Calculated properties

CrCd$_{8}$Ge$_{7}$P$_{16}$ in I-4 was studied in r2SCANh, where its mass density equals 4.56 g/cm^3 and its ΔE vs. competing phases equals 45 meV per atom.

LiLa2S3 in C2/m was studied in r²SCAN, where its mass density equals 4.36 g/cm^3, its ΔE vs. competing phases equals 64 meV per atom, its cohesive energy equals 5.23 eV atom⁻¹ and its DOS at E$_{F}$ equals 0.40 per eV per atom.

Within r²SCAN, Au$_{7}$CdAl$_{2}$ in P2$_{1}$ is found to have a mass density of 14.37 g/cm^3, a ΔE vs. competing phases of 46 meV per atom, a cohesive energy of 3.43 eV atom⁻¹ and a DOS at E$_{F}$ of 0.23 per eV per atom.

Rb$_{2}$(SH)Br in P2$_{1}$/m was studied in r2SCAN+rVV10, where its mass density equals 3.01 g/cm^3, its ΔE vs. competing phases equals 14 meV per atom and its cohesive energy equals 3.05 eV atom⁻¹.

Within r2SCAN+U, Ba2NiUO6 in Fm-3m is found to have a mass density of 7.61 g/cm^3 and a ΔE vs. competing phases of -11 meV per atom.

RbLuZnSe$_{3}$ in Cmcm was studied in r²SCAN, where its mass density equals 5.56 g/cm^3, its ΔE vs. competing phases equals -12 meV per atom and its cohesive energy equals 3.96 eV atom⁻¹.

rhodochrosite (MnCO3) in R-3c was studied in r2SCAN+U, where its mass density equals 3.69 g/cm^3. When it is measured, the density is 3.6 g/cm³ (rhodochrosite).

Within r²SCAN, NaNdO$_{2}$ in I4$_{1}$/amd is found to have a mass density of 5.36 g/cm^3 and a ΔE vs. competing phases of -96 meV per atom.

Within r2SCAN+rVV10, Ag$_{2}$Cd$_{3}$Cl$_{8}$ in R-3m is found to have a mass density of 4.37 g/cm^3, a ΔE vs. competing phases of 21 meV per atom and a cohesive energy of 2.78 eV atom⁻¹.

Within r²SCAN, CaV$_{3}$O$_{5}$ in Cmcm is found to have a mass density of 4.83 g/cm^3, a ΔE vs. competing phases of 5 meV per atom and a cohesive energy of 6.10 eV atom⁻¹.

Within r²SCAN, Cu$_{2}$ZnSiTe$_{2}$S$_{2}$ in Fmm2 is found to have a mass density of 5.09 g/cm^3 and a cohesive energy of 3.43 eV atom⁻¹.

Within r²SCAN, LaAl$_{3}$O$_{6}$ in C2/c is found to have a mass density of 4.02 g/cm^3, a ΔE vs. competing phases of 103 meV per atom and a cohesive energy of 6.53 eV atom⁻¹.

Ca$_{2}$Rh$_{3}$Si$_{5}$ in Ibam was studied in r²SCAN, where its mass density equals 5.35 g/cm^3, its ΔE vs. competing phases equals 9 meV per atom, its cohesive energy equals 5.22 eV atom⁻¹ and its DOS at E$_{F}$ equals 0.31 per eV per atom.

Within r2SCAN+rVV10, ScWOs in Cmcm is found to have a mass density of 13.46 g/cm^3, a ΔE vs. competing phases of 31 meV per atom, a cohesive energy of 7.33 eV atom⁻¹ and a DOS at E$_{F}$ of 0.77 per eV per atom.

Within optB86b-vdW, Rb$_{2}$Pt$_{2}$Ge in R-3m is found to have a mass density of 5.96 g/cm^3, a ΔE vs. competing phases of 56 meV per atom and a DOS at E$_{F}$ of 0.48 per eV per atom.

Within r²SCAN, Ti$_{5}$TaC$_{3}$ in C2/m is found to have a mass density of 6.28 g/cm^3, a ΔE vs. competing phases of 37 meV per atom, a cohesive energy of 6.74 eV atom⁻¹ and a DOS at E$_{F}$ of 0.54 per eV per atom.

BaAuGa in P213 was studied in r2SCAN+rVV10, where its mass density equals 8.07 g/cm^3, its ΔE vs. competing phases equals -44 meV per atom, its cohesive energy equals 3.74 eV atom⁻¹ and its DOS at E$_{F}$ equals 0.23 per eV per atom.

Within r2SCAN+rVV10, K$_{16}$ZrSi$_{7}$Se$_{8}$S$_{16}$ in Cm is found to have a mass density of 2.51 g/cm^3, a ΔE vs. competing phases of 19 meV per atom and a cohesive energy of 3.89 eV atom⁻¹.

ordered TlTe$_{0.5}$S$_{1.5}$ in Pnma was studied in r²SCAN, where its mass density equals 6.09 g/cm^3, its ΔE vs. competing phases equals -35 meV per atom and its cohesive energy equals 2.82 eV atom⁻¹.

Sc3Se2S2 in C2/m was studied in r2SCAN+rVV10, where its mass density equals 4.03 g/cm^3, its ΔE vs. competing phases equals 2 meV per atom, its cohesive energy equals 5.56 eV atom⁻¹ and its DOS at E$_{F}$ equals 0.28 per eV per atom.

Within r²SCAN, ZnNi$_{2}$O$_{3}$(O$_{2}$) in C2/m is found to have a mass density of 5.14 g/cm^3, a ΔE vs. competing phases of 140 meV per atom, a cohesive energy of 4.10 eV atom⁻¹ and a DOS at E$_{F}$ of 0.12 per eV per atom.

Ca$_{2}$CuAg in Amm2 was studied in r²SCAN, where its mass density equals 4.13 g/cm^3, its ΔE vs. competing phases equals 20 meV per atom, its cohesive energy equals 2.92 eV atom⁻¹ and its DOS at E$_{F}$ equals 0.56 per eV per atom.

AgZn$_{2}$InS$_{4}$ in I-4 was studied in r²SCAN, where its mass density equals 4.57 g/cm^3, its ΔE vs. competing phases equals 13 meV per atom and its cohesive energy equals 3.27 eV atom⁻¹.

Within r²SCAN, TiNb$_{5}$C$_{4}$ in C2/m is found to have a mass density of 7.24 g/cm^3, a ΔE vs. competing phases of 46 meV per atom, a cohesive energy of 7.39 eV atom⁻¹ and a DOS at E$_{F}$ of 0.38 per eV per atom.

Within r²SCAN, MnCo$_{3}$Ge$_{2}$ in Pmma is found to have a mass density of 8.67 g/cm^3, a ΔE vs. competing phases of 182 meV per atom, a cohesive energy of 4.23 eV atom⁻¹ and a DOS at E$_{F}$ of 0.47 per eV per atom.

Sc$_{20}$Si$_{4}$CS$_{16}$ in P-4 (no spin) was studied in r²SCAN, where its mass density equals 3.39 g/cm^3, its cohesive energy equals 5.50 eV atom⁻¹ and its DOS at E$_{F}$ equals 0.328 per eV per atom.

Within r²SCAN, Ti$_{4}$N$_{3}$ in R-3m (no spin) is found to have a mass density of 5.18 g/cm^3, a cohesive energy of 6.44 eV atom⁻¹ and a DOS at E$_{F}$ of 0.774 per eV per atom.

Within r²SCAN, YTaSi$_{2}$ in R-3m is found to have a mass density of 6.72 g/cm^3, a cohesive energy of 5.78 eV atom⁻¹ and a DOS at E$_{F}$ of 0.329 per eV per atom.

Tl$_{2}$GeSe$_{3}$ in P-1 was studied in r2SCAN+rVV10, where its mass density equals 6.83 g/cm^3, its ΔE vs. competing phases equals -2 meV per atom and its cohesive energy equals 3.23 eV atom⁻¹. As measured, it has a density of 6.81 g/cm³ (triclinic, X-ray density).

Within r²SCAN, HfNi$_{5}$ in F-43m is found to have a mass density of 10.81 g/cm^3, a ΔE vs. competing phases of 19 meV per atom, a cohesive energy of 5.25 eV atom⁻¹ and a DOS at E$_{F}$ of 0.71 per eV per atom.

Within r2SCAN+rVV10, La$_{3}$NbO$_{4}$Br$_{6}$ in P6$_{3}$/m is found to have a mass density of 5.53 g/cm^3, a ΔE vs. competing phases of -8 meV per atom and a cohesive energy of 5.65 eV atom⁻¹.

Within r2SCAN+rVV10, LiZn$_{2}$GaS$_{4}$ in I-42m is found to have a mass density of 3.59 g/cm^3, a ΔE vs. competing phases of 2 meV per atom and a cohesive energy of 3.62 eV atom⁻¹.